rev-vdW-DF2 predicts that the band of the O-H stretch of hydrogen-bonded OH bonded to Si (the higher in wavenumber of 2 such; one mode per cell) at the reacting site before the step O-Ru(C5H5)(CO)2* + H2O → O-Ru(OH)(CO)2* + CpH (earlier: RuCpEt(CO)2 binds at O-H and loses Et as C2H6) on hydroxylated (101) face of α-cristobalite SiO2 with 4.9 OH nm⁻² present as single silanols (in-plane cell area of 1.6 nm²) (remark: not checked against measurements) has an IR intensity per cell with the field normal to the surface of 5.3 km/mol.